formula  symmetry  case  theory  remark  electron effective mass [electron masses]
epsilon-MoO3  -  isolated sheet, 2-layer slab  vdW-DF-cx  -  0.58
AlF3  Pm-3m  -  DFT-r2SCAN  -  0.57
monoclinic MgCdSn2Si4O12  C2  -  DFT-r2SCAN  -  0.82
TlF-I  -  -  rev-vdW-DF2  -  0.36
hexagonal Y2O3  P-3m1  -  DFT-r2SCAN  -  0.80
Tl2ZnI2Cl2  P21  -  PW91  -  0.70
rhombohedral Li7AgAuN3  R3m  -  revPBE+D3  -  0.22
rhombohedral BiSbI6  R3  isolated sheet, 3-layer slab  PBE+D3(BJ)  doubtful: the result may have an error that comes from the set-up or the analysis  0.37